Task: estimate the r2SCAN result for ordered CaAs$_{0.25}$P$_{2.75}$ [P1] (+2% biaxial strain in the (100) plane).
Answer: V/N 23.1 Å3/atom

Task: estimate the BEEF-vdW result for Sc2HfCu [P4/mmm] (-0.5% uniaxial strain along [001]).
Answer: V/N 20.2 Å3/atom

Task: estimate the LDA result for MgCu$_{2}$GeTe$_{4}$ [I-42m] (at 6 GPa).
Answer: V/N 24.9 Å3/atom

Q: What does PBEsol give for Y3Tl3ZrTe8 [R-3m]?
A: The V/N is 34.0 Å3/atom.